* product complex of the gas-phase protolysis Cu(iPr-amd) + HCOOH → Cu(HCOO) + HiPr-amd, singlet; HiPr-amd: N,N'-diisopropylacetamidine, iPr-amd: N,N'-diisopropylacetamidinate: ωB97M-V//ωB97X-D3(BJ) (remark: not checked against measurements) ΔH(298 K) relative to separated reactants -235.5 kJ mol⁻¹
* SrTiO3 perovskite (1 Sc replacing Ti, 1 H interstitial, 8-f.u. cell), 0 K clamped monodomain response, lowest-energy atomic arrangement found, zero-stress geometry in P1, axes a_pc ≤ b_pc ≤ c_pc: LDA (remark: the same calculation in r2SCAN+rVV10 missed its lab check; the cell is polar, so this may be a frozen ferroelectric's response; omits the quantum motion that keeps real SrTiO3 non-polar) differential permittivity along b averaged over fields from −1 to +1 MV/cm 124, P_ind along b (E = 1 MV/cm, stiffer sense) 9.96 μC/cm², ESD at 1 MV/cm along b (stiffer bias polarity) 3.97 J/cm³, P(1 MV/cm) − P(0) along the softer sense of b 11.84 μC/cm², stored energy density U under an electric field of 1 MV/cm in the more polarizable sense along b 4.52 J/cm³
* B substituting for Si at the coincidence interface of tetragonal MoSi2(110) with Ti-terminated TiN(111), most stable site, one solute atom per 0.71 nm², matched at 4:9 surface cells, rotated by 0.1°, TiN strained by 0.9% and 0.6%: r²SCAN (remark: an idealized interface, with no sites tried inside the TiN) minimum B-Mo distance from the solute 2.29 Å, minimum B-Si distance from the solute 2.32 Å, minimum B-Ti distance from the solute 2.34 Å, Q_Bader(B solute) -0.83 e, local magnetic moment of the B solute from Hirshfeld analysis 0.00 μB, V_Voronoi of the B solute 11.4 Å^3
* electron-induced dipolar dissociation of gaseous ZnCl(NH2) into Cl⁻ and Zn(NH2)⁺: ωB97M-V//ωB97X-D3(BJ) (remark: not checked against measurements) minimum energy thermochemically required for the reaction at 0 K 9.00 eV
* β-Si3N4(0001) with 6.0 NH2/nm² and 6.0 NH/nm², gain peak (mostly the antisymmetric deformation of CH3 bonded to Si) in the infrared difference spectrum (after less before, reacting groups only, field normal to the surface, 20 cm-1 line width) of the step N-H* + SiMe3Cl → N-SiMe2Cl* + CH4, A_cell = 1.5 nm²: r²SCAN+rVV10 (remark: such values missed their lab check in r2SCAN+rVV10; the product may have lower forms) ν̃_harm 1446 cm-1
* Ga2O3 in the amorphous phase, O atom (bonded to 3 Ga; 3.46 Å from the defect) at interstitial H (charge -1; as a hydroxyl; nearest metals Ga at 2.5 Å, Ga at 2.5 Å, Ga at 2.8 Å, Ga at 3.0 Å and Ga at 3.0 Å): r²SCAN (remark: not checked against measurements; a learned potential made the glass; metals trap two of the electrons, and in HSE06 such forms are almost never as stable as charge +1; includes a lasting rearrangement of the glass; without the cell's charged background, about 0.2 eV higher per unit of positive charge; with the core hole its sign may differ) initial-state oxygen 1s core-electron binding energy minus its mean value in the film without defects 0.71 eV, ΔE_B(O 1s, initial state) with respect to the same site in the defect-free cell -0.15 eV
* regular Si atom (as a self-trapping site) near the interface of monoclinic HfO2(001) on amorphous SiO2, 0.6 Å from interface 1 in a-SiO2, coordinated by 4 O: r²SCAN (remark: one site in one model; a metastable level in HSE06; the carrier is trapped on other atoms nearby; the same calculation in HSE06 missed its lab check) ε(+2/+1) − E_VBM (monoclinic HfO2) 0.33 eV, ε(+1/0) − E_VBM (monoclinic HfO2) 0.37 eV
* amorphous SiO2 with 4.1 OH per nm², CF3C2H4SH adsorbed, 1.45 nm² cell: r²SCAN+rVV10 (remark: not checked against measurements; one patch of a glass that a learned potential made; the slab has a lower form) molecular adsorption energy, E(surface + molecule) − E(surface) − E(molecule) -0.82 eV
* product complex of the gas-phase ligand exchange Pt(MeCp)(CH3)3 + AlH3 → PtH(CH3)3 + AlH2(MeCp), in the singlet electronic state: ωB97M-V//ωB97X-D3(BJ) (remark: not checked against measurements) ΔH(298 K) relative to separated reactants -132.6 kJ mol⁻¹
* rutile polymorph of TiO2, (110) epilayer with 0% biaxial strain, sp. gr. I212121: GGA-PBEsol (remark: not checked against measurements; its symmetry isn't settled) total-energy difference (strained minus stress-free cell) 0.0 meV per formula unit, ⟨σ_∥⟩ (tension positive) 0.0 GPa
* Ru_Pt in free-standing monolayer 1T-PtS2: HSE (remark: such sites, shapes and spins missed their lab check) total magnetic moment (spin only) in charge state -1 1 μB, Ru–S bond length to the nearest neighbor (q = -1) 2.39 Å, net atomic charge of Ru from Bader analysis, charge state -1 0.86 e, total magnetic moment (spin only) in charge state -2 0.0 μB, Ru–S bond length to the nearest neighbor (q = -2) 2.37 Å, net atomic charge of Ru from Bader analysis, charge state -2 0.68 e
* wurtzite Al0.75Sc0.25N containing 16.7 at.% gallium relative to total cations, film orientation (0001), biaxial strain +3%, one Al28Sc12Ga8N48 SQS, switching path: uniform, via layered hexagonal: GGA-PBEsol (remark: the same calculation in r2SCAN+rVV10 missed its lab check; real films switch at far lower fields) intrinsic E_c from the steepest slope of the path (forward) 14.2 MV/cm, E_c (intrinsic, max. path slope, backward) 13.8 MV/cm
* GaN, As at the Ga position (AsGa), charge +1, spin 1/2, about C3v symmetry, nucleus: Ga with 4 N at 1.95 Å, 3.03 Å from the atom with the most spin: PBEsol on HSE06 geometries (remark: this charge is never the stable one) ⁶⁹Ga quadrupole coupling constant 2.04 MHz, atomic spin population (Voronoi partitioning) 0.004 electrons
* 3C-SiC (F-43m), Te at the C position (TeC), q = +1, S = 1/2, no scattering by free electrons or holes: PBEsol (partly with r²SCAN force constants) + T-matrix and Boltzmann transport (remark: the same calculation in r2SCAN missed its lab check on dopants that give free carriers; the defect's scattering is probably a little low; leaves out scattering by the defect's spin or reorientation; may not be converged in the phonon mesh; rough, as it's largely extrapolated to long waves) κ_lat(300 K) at a defect concentration of 1×10²¹ cm⁻³ 50.1 W/mK
* bare Ir(111), surface Ir atom (bonded to 9 Ir, and to Cl and Si of the adsorbate; 0.1 Å above the adsorbate-free surface's top heavy atom) beside reacted Si2Cl6 (split into Cl2Si (on Ir), Cl3Si (on Ir) and Cl (on Ir)), coverage 0.98 per nm²: r²SCAN+rVV10 (remark: other products may be lower) min. Ir-Ir bond distance 2.67 Å, maximum bond distance r_max(Ir–Ir) 2.78 Å, surface–adsorbate Ir–Cl bond length 2.57 Å, surface–adsorbate Ir–Si bond length 2.87 Å
* C54 TiSi2(001) / about 5 Å of melt-quenched TiN / C54 TiSi2(001) junction, the lowest in energy of 3 small samples, listed from the bottom up, close-packed rows parallel, with a the shortest axis and c the longest: RPBE (remark: the same calculation in r2SCAN missed its lab check; a learned potential made the glass; the film has reacted with the leads) rigid work of separation at the weakest rigid cut 3.20 J/m^2, rigid work of separation (between the lower TiSi2 and the TiN) 3.21 J/m², rigid work of separation (between the TiN and the upper TiSi2) 3.38 J/m²
* acid–base equilibrium [MoF(H2O)5]²⁺ ⇌ H⁺ + [MoF(OH)(H2O)4]⁺ in aqueous medium: LC-ωPBE-D3(BJ)/SMD//B3LYP-D4 with no outer waters and a literature proton hydration energy (remark: the same calculation in ωB97M-V/SMD missed its lab check; the method's mean absolute error on like measurements is 4.1 log units) pKa (25 °C) 4.1
* adsorbed BH3 on Cu(111): detailed balance with unit sticking on rev-vdW-DF2 (remark: this method missed its lab check on binding energies) base-10 logarithm of the desorption rate constant in s⁻¹ at 200 °C 1.4, base-10 logarithm of the desorption rate constant in s⁻¹ at 300 °C 4.0, base-10 logarithm of the desorption rate constant in s⁻¹ at 400 °C 5.8
* GaAs, Pt at the Ga position (PtGa), net magnetization 0 μB (q = -1), 1 μB (q = -2): r²SCAN (remark: the spin is unsure; a lower electronic state was found; such energies were too low in their lab check) vertical photoionisation energy for electron release from charge state -2 0.19 eV, vertical emission energy for radiative hole capture at charge state -2 0.76 eV
* N vacancy in the near-interface region of Si3N4 on polar-face GaN, 6.0 Å inside GaN from its N-polar (000-1) interface with Si3N4 (interface 2), bonded to 4 Ga: HSE (remark: one site in one model; this method missed its lab check) E_T,vert(0→-1) − E_V(GaN) 3.90 eV, lattice relaxation energy following the vertical 0 → -1 transition 0.71 eV, E_T,vert(-1→0) − E_V(GaN) 2.41 eV, lattice relaxation energy following the vertical -1 → 0 transition 0.78 eV, ΔQ between the relaxed geometries of charge states 0 and -1 3.1 amu^½ Å
* adsorbed CH3C(C)CHC(C)CH on Ru(0001): rev-vdW-DF2 (remark: this method missed its lab check) energy of formation from CH4(g) and H2(g) 6.18 eV
* gas-phase dissociative ionization e⁻ + SnMe2F → SnMe2⁺ + F + 2 e⁻: ωB97M-V//ωB97X-D3(BJ) (remark: not checked against measurements) minimum energy thermochemically required for the reaction at 0 K 11.69 eV
* a-HfO2 with W(110) top and bottom electrodes, W atom (bonded to 2 O at 2.18 to 2.22 Å and 10 W at 2.65 to 3.32 Å; in the electrode's outer plane) in a stack: r²SCAN ΔSCF (remark: atoms' shifts narrowly missed their lab check; one small model of the interface; the stack has a lower, rebuilt form) E_B(W 4f7/2) relative to E_F, calibrated to one measured peak 31.47 eV, W 4f core-level shift relative to the mean binding energy inside the electrode 0.38 eV
* Si(100)-(2×1), with one H on each dimer atom, etch step (*Si)2(*SiH)SiH + F2(g) → (*Si)2SiHF + *SiHF (F2 breaking the Si-Si dimer bond; doped with As; As in place of a subsurface Si, two bonds from the site), 1.18 nm² cell: r²SCAN+rVV10 ΔE_ZPE for the reaction, from isolated reactants to product 0.08 eV
* one Sb atom on free-standing monolayer 1H-MoS2 with two neighbouring empty S columns: rev-vdW-DF2 on r²SCAN+rVV10 geometries (remark: the same calculation in r2SCAN+rVV10 missed its lab check) E_b at the lowest-energy site, relative to the free atom (positive = bound) 3.39 eV, energy at the top of the pass-through barrier, relative to the atom far from the sheet -0.59 eV, most favourable site energy, adatom on the perfect sheet taken as zero -2.90 eV, energy at the top of the pass-through path measured from the adatom state on the pristine monolayer -0.10 eV
* cubic Dy2O3, interstitial Al atom (Al_{i}): DD-RSH-CAM (remark: a lower state may be missing; a charge may not be stable; the host's gap may be too wide; this method missed its lab check; 4f levels left out) (2+/+) defect level above the top of the valence band 5.72 eV, (2+/+) defect level below the bottom of the conduction band 1.01 eV, (+/0) defect level above the top of the valence band 5.74 eV, (+/0) defect level below the bottom of the conduction band 1.00 eV
* TaNF4* dissociation to TaNF3* + F* over ε-TaN(10-11) with N termination: rev-vdW-DF2 (remark: this method missed its lab check) barrier height from the adsorbed reactant to the transition state 0.25 eV
* AlN(10-10) slab, initially bare, with H surface coverage of 13.0 atoms per square nanometre, A = 0.93 nm² per surface cell: RPBE//r²SCAN+rVV10 vacuum level shift relative to the unmodified surface, referenced to the electrostatic potential deep in the slab 1.14 eV
* [VO(C2H5NO2)(OH)2(H2O)2]⁺ in aqueous solution, distorted octahedral, singlet, ligand bound by 1 carboxyl O, protonated at amine N; ligand, in any protonation state: glycinate: ωB97M-V/SMD//B3LYP-D4 with no outer waters IAO-derived charge on the vanadium atom 1.49 e, intrinsic atomic orbital charge on the glycinate ligand 0.33 e, IAO atomic charge of the oxido ligand -0.41 e, mean net charge per inner-sphere water molecule in the intrinsic atomic orbital basis 0.12 e, mean q_IAO per OH ligand -0.32 e, partial charge on the most positive H atom from intrinsic atomic orbital analysis 0.434 e
* bulk crystalline HfF4 (C2/c), etch reaction HfF4(s) + HI(g) → HfF3I(g) + HF(g): r²SCAN+rVV10 overall ΔE per removed atom 3.04 eV
* single O atom adsorbed on the bcc W(100) surface in each periodic cell, lateral cell area of 161 Å²: r²SCAN (remark: not checked against measurements; the bare face reconstructs in this cell) k∥-conserving fraction of electron reflection 0.74, electron interband reflection coefficient 0.32
* rutile SnO2, oxygen divacancy (VO–VO), charge +2, atom: Sn with 4 O at 2.05 to 2.06 Å, 2.1 Å from the defect: PBEsol ΔSCF on r²SCAN geometries (remark: such values missed their lab check, which had only other elements) Sn 3d core-level shift relative to the perfect crystal 0.64 eV